We ran rev-vdW-DF2 on N2H4 on F/Rh(111) at an F precoverage of 9.9 atoms/nm² (1.01 nm² cell) and found that its shortest bond from adsorbate N to surface Rh is 2.10 Å, its longest N-H bond length within the adsorbate is 1.04 Å and its N-N bond length within the adsorbate is 1.45 Å.
We ran r2SCAN meta-GGA on an O vacancy with added H and OH near the interface of SiO2 on Si(001) (model 3) (0.3 Å into the Si from interface 1) (remark: one site in one model; a lower structure may be missing; not checked against measurements) and found that its binding energy (positive if bound) relative to a free H atom and a free OH radical (charge 0 before and after) is 6.62 eV, its binding energy (positive if bound) relative to a free H atom and a free OH radical (Fermi level at the VBM of Si) is 6.62 eV, its binding energy (positive if bound) relative to a free H atom and a free OH radical (Fermi level at mid-gap of Si) is 6.62 eV and its binding energy (positive if bound) relative to a free H atom and a free OH radical (Fermi level at the CBM of Si) is 6.62 eV.
We ran r2SCAN meta-GGA on an O atom (bonded to 1 In and 3 Zn; 3.20 Å from the defect) at interstitial H (charge +1; as a hydroxyl; nearest metals Zn at 2.5 Å, Zn at 2.5 Å, Zn at 2.5 Å, In at 2.7 Å and In at 2.8 Å) in non-crystalline In-Zn oxide of metal composition In:Zn = 1:1 (remark: not checked against measurements; a learned potential made the glass; includes a lasting rearrangement of the glass; without the cell's charged background, about 0.2 eV higher per unit of positive charge; with the core hole its sign may differ) and found that its initial-state O 1s binding-energy shift (relative to its element's mean in the defect-free film) is -0.16 eV and its initial-state O 1s binding-energy shift (relative to the same atom without the defect) is 0.02 eV.
We ran PBEsol ΔSCF on r2SCAN geometries on the complex formed by a S atom occupying an O lattice site and a Mg atom occupying a Hf lattice site in monoclinic HfO2 (charge +2, on the O site with 3 Hf at 2.04 to 2.14 Å, atom: Hf with 6 O at 2.02 to 2.24 Å and 1 S at 2.64 Å, 2.3 Å from the defect) (remark: such values missed their lab check, which had only other elements; the frozen core may make Hf's shifts 10 to 20% too large) and found that its core-level Hf 4f binding-energy shift (relative to the perfect crystal) is 0.42 eV.
We ran TASK on near-interface Ga_Hf in an a-HfO2/a-InGa3Zn2O8 stack (1.9 Å into the amorphous HfO2 from interface 1, at a site bonded to 6 O) (remark: one site in one model; a metastable level in HSE06; involves a charge at which the stack's own anions bond to each other; not converged with the cell's size; the same calculation in HSE06 missed its lab check) and found that its transition level above valence band of amorphous InGa3Zn2O8 (+1/0) is 0.92 eV.
We ran PBE0-D3(BJ) on r2SCAN+rVV10 geometries on one triplet O2 molecule in Si44O66 model of amorphous SiOₓ with x = 1.5 (remark: not checked against measurements; the glass is a bond-switching model; the search can miss sites where the gas takes an electron or reacts) and found that its barrier to permeation (highest point of the easiest path through the glass, relative to the free gas, median over 5 cells) is 0.79 eV and its barrier to diffusion (highest point of the easiest path through the glass, relative to the lowest site, median over 5 cells) is 0.99 eV.
We ran r2SCAN meta-GGA on a near-interface arsenic vacancy in the Al2O3/Ga-terminated GaAs(001) stack (7.6 Å into the GaAs from interface 1, the upper cation-terminated (001) face of GaAs against Al2O3, at a site bonded to 4 Ga) (remark: one site in one model; a metastable level in HSE06; the same calculation in HSE06 missed its lab check) and found that its transition level above valence band of GaAs (+1/0) is 0.46 eV and its transition level above valence band of GaAs (0/-1) is 0.41 eV.
When the band of the O-H stretch of hydrogen-bonded OH bonded to Si (one mode per cell) at the reacting site after the step O-HfCl3* + iPrOH → O-HfCl2(OiPr)* + HCl (earlier: HfCl4 binds at O-H and loses Cl as HCl) on (101) surface of α-cristobalite SiO2 with 4.9 Q³ silanols/nm² (1.6 nm² cell) is calculated with DFT (PBEsol) (remark: another conformer than in r2SCAN+rVV10; the product may have lower forms), the mean length of the stretching bonds is 0.988 Å.
When Zn_Ag at the (111) CTB in Ag in Fm-3m is calculated with PBEsol on rescaled r2SCAN geometries (VASP) (remark: not checked against measurements), the segregation energy (on the site nearest the fault plane, negative if bound) is -0.015 eV.
When an In atom (bonded to 5 O; to 6 O without the defect; 2.63 Å from the defect) at an O vacancy (charge +2; the missing O was bonded to 4 In; nearest metals In at 2.1 Å, In at 2.4 Å, In at 2.6 Å, In at 3.1 Å and In at 3.1 Å) in non-crystalline In-Zn oxide of metal composition In:Zn = 5:1 is calculated with HSE06 on r2SCAN geometries (remark: such values missed their lab check, which had only other elements; a learned potential made the glass), the quadrupole coupling C_Q of ¹¹⁵In is 179 MHz.
We ran r2SCAN+rVV10 on the ligand transfer F* + In(CH3)3 → CH3* + InF(CH3)2, which hands CH3 to a top Zr atom (originally bonded to 5 F and 3 O) on fluorinated monoclinic ZrO2(-111), with 18.0 F per nm² (1.33 nm² cell) (remark: this method missed its lab check on barriers; a lower path may exist; a more strongly bound state lies off this path; the starting site has a lower form; the surface is metastable, as it has a lower form) and found that its overall barrier (largest rise from any state to a later one, desorption included) is 1.62 eV.
We ran HISS + one-dimensional multiphonon theory with HSE06 coupling on the complex formed by F in an interstitial position and an Al atom occupying a Ga lattice site in InGaZnO4 in P2/m (with its cations ordered, net spin 2 μB at charge +1 and 1 μB at charge 0) (remark: the same atoms are lower as another defect; from an extrapolated curve; such values missed their lab check badly, and real capture can be far faster) and found that its direct multiphonon capture cross-section at 300 K (hole capture at charge 0) is 3.8e-16 cm².
We ran HSE06-D3(BJ)//r2SCAN+rVV10 on the reaction Sb(CH3)3(g) → Sb(CH3)2* + CH3* (dissociative adsorption; Sb(CH3)2 goes to the P atom and CH3 to the In atom) at two top atoms that face each other across a trough (bare In and bare P) on clean (110) surface of InP (1.47 nm² cell) (remark: not checked against measurements) and found that its adsorption energy before reaction (negative if bound) is -1.36 eV and its reaction energy (from the separated reactants to the product) is -0.92 eV.
We ran rev-vdW-DF2 on the reaction Hf(N(CH3)2)CpN* → HfCpN* + N(CH3)2* on Hf/N-terminated HfN(100) (remark: this method missed its lab check) and found that its activation barrier from the adsorbed reactant is 1.43 eV.
When the complex formed by a Zr atom occupying an Al lattice site and a La atom occupying an Al lattice site in alpha-Al2O3 (charge 0, spin 1/2, about C3 symmetry, nucleus: Al with 6 O at 1.84 to 2.01 Å, 3.56 Å from the atom with the most spin, mean of 3 alike) is calculated with HSE06 hybrid DFT (remark: the isotropic part lacks core polarization), the principal ²⁷Al hyperfine value (smallest in size) is 2.91 MHz, the principal ²⁷Al hyperfine value (middle in size) is 3.01 MHz and the principal ²⁷Al hyperfine value (largest in size) is 4.59 MHz.
When an O atom (bonded to 3 Ga at 1.88 to 1.94 Å) in non-crystalline In-Ga oxide of metal composition In:Ga = 1:5 (defect-free, quenched sample 7) is calculated with r2SCAN with semicore states (remark: such values missed their lab check; a learned potential made the glass), the quadrupole coupling C_Q of ¹⁷O is 4.87 MHz.